Simulation summary

zinc-blende SiC, Sc_Si, M_tot = 0 μ_B at q = +1, M_tot = 1 μ_B at q = 0 by HISS (remark: the spin is unsure; may be a broken-symmetry spin state; such values missed their lab check) → spectral width of the emission at T = 0 K (e⁻ capture, initial q = +1) 0.43 eV
monoclinic HfO2 (P21/c, #14), Sn_Hf–Ta_Hf complex, μ_tot(q = -1) = 0 μB, μ_tot(q = -2) = 1 μB, q = -1 in a metastable atomic configuration by HISS (remark: the host also self-traps holes; such values missed their lab check) → full width at half maximum of the emission band at 0 K for hole capture at charge -2 0.55 eV
ZrHfO4 (Pc, #7), Al_Zr–H_i complex, μ_tot(q = -1) = 1 μB, μ_tot(q = -2) = 0 μB, q = -2 in a metastable atomic configuration by r2SCAN (remark: one charge is never the lowest (negative U); one charge would lose its carrier to a band; the host also self-traps holes; such values missed their lab check) → full width at half maximum of the emission band at 0 K for hole capture at charge -2 0.48 eV
Si, Au_Si–Se_Si complex, M_tot = 1 μ_B at q = 0, M_tot = 0 μ_B at q = -1 by HISS (remark: such values missed their lab check) → full width at half maximum of the emission band at 0 K for hole capture at charge -1 0.12 eV
wurtzite GaN (P63mc), S on N's site next to a vacancy of Ga, net spin 3 μB at charge +1 and 2 μB at charge 0, in a metastable form at charge 0 by HISS (remark: the spin is unsure; such values missed their lab check) → spectral width of the emission at T = 0 K (e⁻ capture, initial q = +1) 0.44 eV, full width at half maximum of the emission band at 0 K for hole capture at charge 0 0.43 eV
α-Al2O3, Hf_Al–H_i complex, M_tot = 0 μ_B at q = 0, M_tot = 1 μ_B at q = -1 by HISS (remark: such values missed their lab check) → full width at half maximum of the emission band at 0 K for hole capture at charge -1 0.74 eV
zinc-blende SiGe, Zn_Si, ordered alloy, total magnetic moment 2 μB for q = 0 and 1 μB for q = -1 by HISS (remark: the spin is unsure; such values missed their lab check) → full width at half maximum of the emission band at 0 K for hole capture at charge -1 0.05 eV
AlN, Si_Al–V_Al complex, M_tot = 2 μ_B at q = 0, M_tot = 1 μ_B at q = -1 by DD-r²SCAN (remark: such values missed their lab check) → spectral width of the emission at T = 0 K (e⁻ capture, initial q = 0) 0.55 eV, full width at half maximum of the emission band at 0 K for hole capture at charge -1 0.51 eV
GaP, H_i, μ_tot(q = 0) = 1 μB, μ_tot(q = -1) = 0 μB, q = -1 in a metastable atomic configuration by DD-r²SCAN (remark: one charge is never the lowest (negative U); such values missed their lab check) → spectral width of the emission at T = 0 K (e⁻ capture, initial q = 0) 0.17 eV, full width at half maximum of the emission band at 0 K for hole capture at charge -1 0.18 eV
monoclinic Ga2O3, vanadium atom occupying a gallium lattice site, 6-fold O-coordinated Ga site, mean distance 2.00 Å, total magnetic moment 0 μB for q = +2 and 1 μB for q = +1, metastable configuration for q = +2 by HISS (remark: such values missed their lab check) → spectral width of the emission at T = 0 K (e⁻ capture, initial q = +2) 0.58 eV